First-principles data

With SevenNet-0 (machine-learned potential), we obtain for La2AsTe (space group R3m) a lowest optical phonon frequency at Γ (imaginary shown as negative) of 73.89 cm^-1. With HISS+SOC, we obtain for VZnZr2 (space group P4/mmm, no. 123) a theoretical VBM–CBM gap of 0.00 eV. Calculations on In5PSb4 (space group R3m, no. 160) (biaxial ε_∥ = +1.5%, (0001) plane) with PBEsol yield a theoretical VBM–CBM gap of 0.00 eV. With PBEsol, we obtain for Al4As4CdS (space group R3m, no. 160) (biaxial ε_∥ = +1.5%, (0001) plane) an energy relative to the unstrained structure of 4.457 meV/atom and an average in-plane stress (σ_xx + σ_yy)/2 (tensile > 0) of 2.073 GPa. Calculations on Al3CoTa2 (space group R-3m, no. 166) (at 2.5 gigapascals) with PBEsol yield a basal-plane resistivity due to electron-phonon scattering at 300 K of 37.60 micro-ohm cm, a phonon resistivity ρ_ph parallel to c at T = 300 K of 30.60 micro-ohm cm, a total EPC strength λ of 0.369 and an electronic mean free path ℓ at 300 K of 3.960 nm. With PBEsol, we obtain for AlCu5 (space group F-43m, no. 216) (remark: without LO-TO splitting) a top zone-centre optical mode of 400 cm^-1. With LDA, we obtain for InLuO7Si2 (space group C2, no. 5) a compression modulus of 163 GPa. With PET-OMAD-S (machine-learned potential), we obtain for PbTe (space group P63/mmc, no. 194) an elastic constant C44 of 34.94 GPa, a Voigt-Reuss-Hill Poisson ratio ν_VRH of 0.330, a longitudinal wave speed c_L in a polycrystal of 2.602 km s⁻¹, a speed of sound (shear waves, polycrystal) of 1.311 km s⁻¹ and a Θ_D (elastic) of 135.1 K. As measured, PbTe (Fm-3m) has a Poisson's ratio of 0.26, a longitudinal speed of sound of 2807 m/s and a transverse speed of sound of 1559 m/s. As measured, PbTe (cubic, Fm-3m) has a Debye temperature of 125 K (single crystal).